With PBEsol on HSE06 geometries, we obtain for a N interstitial defect in monoclinic hafnia (charge +2, spin 1/2, about C1 symmetry, nucleus: Hf with 7 O at 2.06 to 2.27 Å and 1 N at 2.40 Å, 2.4 Å from the atom with the most spin) (remark: the isotropic part lacks core polarization) a Hf-177 isotropic HFCC of -6.74 MHz and a ¹⁷⁷Hf dipolar HFC A_dip (A∥ = A_iso + 2A_dip) of -0.52 MHz. Calculations on Ti on Hf's site in HfZrO4 [Pc] (polar orthorhombic phase, Hf and Zr in alternate (001) planes, charge +1, spin 1/2, about C1 symmetry, nucleus: Hf with 7 O at 2.09 to 2.24 Å, 2.13 Å from the atom with the most spin) with PBEsol on HSE06 geometries (remark: hardly checked against measurements for such a metal; a lower, rearranged state exists; the isotropic part lacks core polarization) yield a Hf-177 isotropic HFCC of -13.8 MHz and a ¹⁷⁷Hf dipolar HFC A_dip (A∥ = A_iso + 2A_dip) of -0.30 MHz.